Simulation summary

wurtzite GaN with Be on 18.8% of the cation sites and compensating vacancies on 6.25% of the N sites, fully relaxed, single Ga39Be9N45 SQS / r2SCAN+rVV10 (remark: this method missed its lab check) / optical permittivity perpendicular to c: 5.27 / optical permittivity along c: 5.40
yttrium-doped wurtzite Al0.75Sc0.25N (16.7% of cation sites), (0001) film, +2% epitaxial strain, one Al28Sc12Y8N48 SQS supercell / DFT (LDA) (remark: the same calculation in r2SCAN+rVV10 missed its lab check) / optical permittivity perpendicular to c: 5.74 / optical permittivity along c: 6.04
scandium-doped wurtzite GaN (16.7% of cation sites), (0001) film, +3% epitaxial strain, one Ga40Sc8N48 SQS supercell / DFT (LDA) (remark: the same calculation in r2SCAN+rVV10 missed its lab check) / optical permittivity perpendicular to c: 6.15 / optical permittivity along c: 6.22
calcium-doped wurtzite ZnO (4.17% of cation sites), fully relaxed, single Zn46Ca2O48 SQS / DFT (LDA) (remark: the same calculation in r2SCAN+rVV10 missed its lab check) / optical permittivity perpendicular to c: 4.87 / optical permittivity along c: 4.94